Calculated properties

3C-SiC [F-43m], Al on Si's site next to C on Si's site, in its lowest form at each charge | r2SCAN (remark: one charge would lose its carrier to a band; not checked against measurements) | ε(+1/0) − E_v -0.19 eV | pressure coefficient of the energy separation from the VBM up to the (+1/0) level -20 meV/GPa | pressure coefficient of the (+1/0) transition level relative to the conduction band, as depth below the CBM 18 meV/GPa
beta-gallia, Be_Ga, Ga site, CN = 4 (O), d_avg = 1.84 Å, M = 1 μB (q = 0), 0 μB (q = -1) | HSE06 | ε(0/-1) − E_v 1.20 eV | E_c − ε(0/-1) 3.01 eV